Computed values

RbKHgF6 (No. 156) was studied in r²SCAN shifted to the HSE06 gap, where its long-wavelength refractive index equals 1.80, its ion-clamped dielectric constant equals 3.25, its n at 589 nm equals 1.96, its birefringence Δn at long wavelengths equals 0.166, its Δn at 589 nm equals 0.308 and its optical absorption edge at 1 μm⁻¹ (direct transitions only) equals 2.51 eV. YbMnF6 (No. 2) was studied in r²SCAN+U shifted to the HSE06 gap, where its long-wavelength refractive index equals 1.55, its ion-clamped dielectric constant equals 2.39, its n at 589 nm equals 1.59, its birefringence Δn at long wavelengths equals 0.140, its Δn at 589 nm equals 0.212 and its Abbe no. equals 14. C15H19CuN3O2 (P-1) was studied in r²SCAN+rVV10 shifted to the HSE06 gap, where its long-wavelength refractive index equals 1.82, its ion-clamped dielectric constant equals 3.32, its n at 589 nm equals 1.89, its birefringence Δn at long wavelengths equals 0.393, its Δn at 589 nm equals 0.460 and its Abbe no. equals 14. Within r²SCAN+rVV10 shifted to the HSE06 gap, Cs2H2Cl3F (Fmm2) is found to have a long-wavelength refractive index of 1.58, an ion-clamped dielectric constant of 2.49, a n at 589 nm of 1.59, a birefringence Δn at long wavelengths of 0.083, a Δn at 589 nm of 0.088 and an Abbe no. of 52. TlP4N7 (No. 31) was studied in r²SCAN shifted to the HSE06 gap, where its long-wavelength refractive index equals 2.13, its ion-clamped dielectric constant equals 4.55, its n at 589 nm equals 2.18, its birefringence Δn at long wavelengths equals 0.045, its Δn at 589 nm equals 0.051 and its Abbe no. equals 34. Within r²SCAN shifted to the HSE06 gap + spin-orbit coupling, Ba8Bi4H2O (I4/mmm) is found to have a long-wavelength refractive index of 3.12, an ion-clamped dielectric constant of 9.72, a n at 589 nm of 3.63, a birefringence Δn at long wavelengths of 0.142, a Δn at 589 nm of 0.284 and an optical absorption edge at 1 μm⁻¹ (direct transitions only) of 0.65 eV. Within r²SCAN shifted to the HSE06 gap, Ca3C3Br2 (No. 63) is found to have a long-wavelength refractive index of 2.24, an ion-clamped dielectric constant of 5.02, a n at 589 nm of 2.58, a birefringence Δn at long wavelengths of 0.564, a Δn at 589 nm of 1.177 and an optical absorption edge at 1 μm⁻¹ (direct transitions only) of 2.14 eV. Within r²SCAN+U shifted to the HSE06 gap, Cs2V4O9 (No. 122) is found to have a long-wavelength refractive index of 1.87, an ion-clamped dielectric constant of 3.50, a n at 589 nm of 1.91, a birefringence Δn at long wavelengths of 0.139, a Δn at 589 nm of 0.142 and an Abbe no. of 29. Within r²SCAN+rVV10 shifted to the HSE06 gap, C16H10S2 (No. 2) is found to have a long-wavelength refractive index of 1.95, an ion-clamped dielectric constant of 3.80, a n at 589 nm of 2.04, a birefringence Δn at long wavelengths of 0.231, a Δn at 589 nm of 0.290 and an Abbe no. of 13. Within r²SCAN+U shifted to the HSE06 gap, NaNi(CO3)(SO4) (No. 4) is found to have a long-wavelength refractive index of 1.75, an ion-clamped dielectric constant of 3.07, a n at 589 nm of 2.01, a birefringence Δn at long wavelengths of 0.456, a Δn at 589 nm of 0.937 and an optical absorption edge at 1 μm⁻¹ (direct transitions only) of 2.27 eV. RbHgSbCl6 (No. 149) was studied in r²SCAN+rVV10 shifted to the HSE06 gap, where its long-wavelength refractive index equals 1.89, its ion-clamped dielectric constant equals 3.57, its n at 589 nm equals 1.95, its birefringence Δn at long wavelengths equals 0.026, its Δn at 589 nm equals 0.032 and its Abbe no. equals 18. Measurements on BiVO4 (phase not stated) find a refractive index of 2.45 (single crystal, at 670 nm, mean refractive index). BiVO4 (No. 5) was studied in r²SCAN shifted to the HSE06 gap + spin-orbit coupling, where its long-wavelength refractive index equals 2.15, its ion-clamped dielectric constant equals 4.62, its n at 589 nm equals 2.22, its birefringence Δn at long wavelengths equals 0.216, its Δn at 589 nm equals 0.243 and its Abbe no. equals 21. Within r²SCAN+rVV10 shifted to the HSE06 gap, Ba3AsCl3 (No. 221) is found to have a long-wavelength refractive index of 2.09, an ion-clamped dielectric constant of 4.37, a n at 589 nm of 2.35, an optical absorption edge at 1 μm⁻¹ (direct transitions only) of 1.62 eV, a computed absorption onset energy minus bandgap of 0.00 eV and an optical absorption edge at 10 μm⁻¹ (direct transitions only) of 2.10 eV. C6H12Cl2MnN4O2 (No. 14) was studied in r²SCAN+rVV10 shifted to the HSE06 gap, where its long-wavelength refractive index equals 1.63, its ion-clamped dielectric constant equals 2.65, its n at 589 nm equals 1.65, its birefringence Δn at long wavelengths equals 0.079, its Δn at 589 nm equals 0.084 and its Abbe no. equals 51. Within r²SCAN shifted to the HSE06 gap, Cu2CdGeSe4 (No. 31) is found to have a long-wavelength refractive index of 2.99, an ion-clamped dielectric constant of 8.92, a n at 589 nm of 3.34, a birefringence Δn at long wavelengths of 0.149, a Δn at 589 nm of 0.502 and an optical absorption edge at 1 μm⁻¹ (direct transitions only) of 1.00 eV. C10H15ClCuN2O2S (P-1) was studied in r²SCAN+rVV10 shifted to the HSE06 gap, where its long-wavelength refractive index equals 1.73, its ion-clamped dielectric constant equals 2.99, its n at 589 nm equals 1.76, its birefringence Δn at long wavelengths equals 0.274, its Δn at 589 nm equals 0.304 and its Abbe no. equals 31. Within r²SCAN+rVV10 shifted to the HSE06 gap, NbOF3 (No. 113) is found to have a long-wavelength refractive index of 1.80, an ion-clamped dielectric constant of 3.25, a n at 589 nm of 1.84, a birefringence Δn at long wavelengths of 0.344, a Δn at 589 nm of 0.385 and an Abbe no. of 32. Within r²SCAN shifted to the HSE06 gap, K5CmO5 (No. 12) is found to have a long-wavelength refractive index of 1.89, an ion-clamped dielectric constant of 3.58, a n at 589 nm of 2.25, a birefringence Δn at long wavelengths of 0.221, a Δn at 589 nm of 0.503 and an optical absorption edge at 1 μm⁻¹ (direct transitions only) of 2.00 eV. EuHgBr2 (R-3m) was studied in r²SCAN+rVV10 shifted to the HSE06 gap, where its long-wavelength refractive index equals 1.87, its ion-clamped dielectric constant equals 3.49, its n at 589 nm equals 1.93, its birefringence Δn at long wavelengths equals 0.056, its Δn at 589 nm equals 0.084 and its Abbe no. equals 15. Experiment gives SiO2 (amorphous) a refractive index of 1.458 (visible) and an electronic permittivity of 2.13 (293 K, square of refractive index). Experiment gives SiO2 (quartz (amethyst), P3121) a size of the birefringence of 0.009 (single crystal). moganite (SiO2) (No. 15) was studied in r²SCAN shifted to the HSE06 gap, where its long-wavelength refractive index equals 1.52, its ion-clamped dielectric constant equals 2.32, its n at 589 nm equals 1.53, its birefringence Δn at long wavelengths equals 0.004, its Δn at 589 nm equals 0.004 and its Abbe no. equals 93. OsOF4 (No. 14) was studied in r²SCAN+rVV10 shifted to the HSE06 gap, where its long-wavelength refractive index equals 1.86, its ion-clamped dielectric constant equals 3.46, its n at 589 nm equals 1.93, its birefringence Δn at long wavelengths equals 0.348, its Δn at 589 nm equals 0.355 and its optical absorption edge at 1 μm⁻¹ (direct transitions only) equals 2.59 eV. Within r²SCAN shifted to the HSE06 gap, Sr3Ge2B6O16 (No. 2) is found to have a long-wavelength refractive index of 1.68, an ion-clamped dielectric constant of 2.82, a n at 589 nm of 1.69, a birefringence Δn at long wavelengths of 0.027, a Δn at 589 nm of 0.028 and an Abbe no. of 75. Ba6Mn5O16 (No. 64) was studied in r²SCAN+U shifted to the HSE06 gap, where its long-wavelength refractive index equals 2.17, its ion-clamped dielectric constant equals 4.70, its n at 589 nm equals 2.25, its birefringence Δn at long wavelengths equals 0.086, its Δn at 589 nm equals 0.097 and its Abbe no. equals 19. CeBr2Cl6 (No. 15) was studied in r²SCAN+rVV10 shifted to the HSE06 gap, where its long-wavelength refractive index equals 2.00, its ion-clamped dielectric constant equals 4.01, its n at 589 nm equals 2.19, its birefringence Δn at long wavelengths equals 0.369, its Δn at 589 nm equals 0.406 and its optical absorption edge at 1 μm⁻¹ (direct transitions only) equals 2.14 eV. Within r²SCAN shifted to the HSE06 gap, Rb2Na2CmO4 (No. 12) is found to have a long-wavelength refractive index of 1.87, an ion-clamped dielectric constant of 3.49, a n at 589 nm of 1.87, a birefringence Δn at long wavelengths of 0.245, a Δn at 589 nm of 0.257 and an optical absorption edge at 1 μm⁻¹ (direct transitions only) of 1.68 eV. Within r²SCAN+rVV10 shifted to the HSE06 gap, Na2Y2NpS6 (No. 12) is found to have a long-wavelength refractive index of 2.18, an ion-clamped dielectric constant of 4.75, a n at 589 nm of 2.27, a birefringence Δn at long wavelengths of 0.163, a Δn at 589 nm of 0.195 and an Abbe no. of 17. HfZrO4 (No. 65) was studied in r²SCAN shifted to the HSE06 gap, where its long-wavelength refractive index equals 2.04, its ion-clamped dielectric constant equals 4.16, its n at 589 nm equals 2.08, its birefringence Δn at long wavelengths equals 0.109, its Δn at 589 nm equals 0.114 and its Abbe no. equals 39. Within r²SCAN shifted to the HSE06 gap + spin-orbit coupling, KBiSnS3 (No. 11) is found to have a long-wavelength refractive index of 2.85, an ion-clamped dielectric constant of 8.15, a n at 589 nm of 3.32, a birefringence Δn at long wavelengths of 0.159, a Δn at 589 nm of 0.265 and an optical absorption edge at 1 μm⁻¹ (direct transitions only) of 1.71 eV. As measured, TiS2 (P-3m1) has a refractive index of 3.7 and an electronic permittivity of 13.7 (in the basal plane, infrared reflectivity). Within r²SCAN+rVV10 shifted to the HSE06 gap, TiS2 (No. 186) is found to have a long-wavelength refractive index of 3.66, an ion-clamped dielectric constant of 13.4, a n at 589 nm of 4.18, a birefringence Δn at long wavelengths of 1.050, a Δn at 589 nm of 0.940 and an optical absorption edge at 1 μm⁻¹ (direct transitions only) of 1.15 eV. CoTe2O5 (No. 60) was studied in r²SCAN+U shifted to the HSE06 gap, where its long-wavelength refractive index equals 2.14, its ion-clamped dielectric constant equals 4.58, its n at 589 nm equals 2.22, its birefringence Δn at long wavelengths equals 0.049, its Δn at 589 nm equals 0.061 and its Abbe no. equals 18. Within r²SCAN+U+rVV10 shifted to the HSE06 gap, WOI3 (P42/mnm) is found to have a long-wavelength refractive index of 3.00, an ion-clamped dielectric constant of 9.01, a n at 589 nm of 2.97, a birefringence Δn at long wavelengths of 0.327, a Δn at 589 nm of 0.510 and an optical absorption edge at 1 μm⁻¹ (direct transitions only) of 1.12 eV. Fr2Bi2O5 (No. 1) was studied in r²SCAN shifted to the HSE06 gap, where its long-wavelength refractive index equals 1.95, its ion-clamped dielectric constant equals 3.80, its n at 589 nm equals 2.04, its birefringence Δn at long wavelengths equals 0.111, its Δn at 589 nm equals 0.159 and its Abbe no. equals 12.